crystal  space group  theory  result
Ba$_2$ScMoO$_6$  I4/mmm, no. 139  r²SCAN+U  number of electrons in occupied 5p states per Ba atom 5.9; band center ε_5p − E$_{VBM}$ of occupied Ba states -11.98 eV; number of electrons in occupied 3d states per Sc atom 1.2; band center ε_3d − E$_{VBM}$ of occupied Sc states -4.00 eV; number of electrons in occupied 4d states per Mo atom 3.5; band center ε_4d − E$_{VBM}$ of occupied Mo states -4.94 eV
Rb$_2$MgSnCl$_6$  Fm-3m, no. 225  r²SCAN+rVV10  V$_{zz}$(Rb) 0.00 ×10²¹ V/m²; V$_{zz}$(Mg) 0.00 ×10²¹ V/m²; V$_{zz}$(Sn) 0.00 ×10²¹ V/m²; V$_{zz}$(Cl) 8.01 ×10²¹ V/m²; Cl quadrupolar asymmetry parameter η$_Q$ 0.00; Cl quadrupolar coupling constant C$_Q$ (absolute value) 15.8 MHz
BaZnGa$_3$  I-4m2, no. 119  r²SCAN  formation energy per atom -0.46 eV per atom
C$_{10}$H$_9$N$_3$O$_3$  P-1, no. 2  r²SCAN+rVV10  mean Bader charge on carbon atoms 0.33 e; mean Bader charge on hydrogen atoms 0.22 e; mean Bader charge on oxygen atoms -1.22 e; mean Bader charge on nitrogen atoms -0.56 e
Co$_4$Ni$_5$  I4/mmm, no. 139  r²SCAN  ω$_p$ 6.61 eV; rms band velocity at the Fermi level 4.35 ×10⁵ m/s; resistivity–mean free path product (ρλ) 7.36 ×10⁻¹⁶ Ω m²; smallest principal plasma frequency 6.58 eV; Drude plasma energy (maximum over directions) 6.62 eV; ρλ product along the best axis 7.02 ×10⁻¹⁶ Ω m²
orthorhombic yttrium manganese boride YMn₂B₆  Immm  r²SCAN  elastic stiffness constant C$_{11}$ 471 GPa; elastic stiffness constant C$_{12}$ 97.6 GPa; elastic stiffness constant C$_{13}$ 62.4 GPa; elastic stiffness constant C$_{22}$ 333 GPa; elastic stiffness constant C$_{23}$ 133 GPa; elastic stiffness constant C$_{33}$ 486 GPa
Na$_5$CuO$_2$Te  P4/mmm, no. 123  r²SCAN  electron DOS effective mass 1.3 mₑ; conduction-band effective DOS at 300 K 3.8e+19 cm⁻³; energy distance from the lowest conduction band to the next 1.65 eV; hole mass 2.7 mₑ; density of states effective mass of holes 4.1 mₑ; hole effective density of states (Nv) at 300 K 2.1e+20 cm⁻³
Ti$_2$MnFeIr$_2$Al$_2$  P-4m2, no. 115  r²SCAN  saturation magnetization 0.22 T; DOS spin polarization at E$_F$ -26 %
Zr2RhGe  Pmc21  r²SCAN  bulk resistivity times mean free path along the axis where the product is largest 31.6 ×10⁻¹⁶ Ω m²
AgCuIn$_2$Te$_2$Se$_2$  C2, no. 5  r²SCAN+rVV10  K$_0$ 53 GPa
Y$_2$CoAl$_3$  R-3m, no. 166  r²SCAN  absorption cross section per particle volume (C$_{abs}$/V) for a small sphere immersed in water, 400 to 700 nm 17 μm²/μm³; absorption cross section per particle volume (C$_{abs}$/V) for a small sphere immersed in water, 700 to 1350 nm 5.3 μm²/μm³
BiAsO$_3$  P2$_1$/c, no. 14  r²SCAN+rVV10  V$_{zz}$(Bi) -44.6 ×10²¹ V/m²; Bi quadrupolar asymmetry parameter η$_Q$ 0.33; Bi quadrupolar coupling constant C$_Q$ (absolute value) 455 MHz; highest-frequency Bi NQR line 75.2 MHz; V$_{zz}$(As) -26.9 ×10²¹ V/m²; As quadrupolar asymmetry parameter η$_Q$ 0.12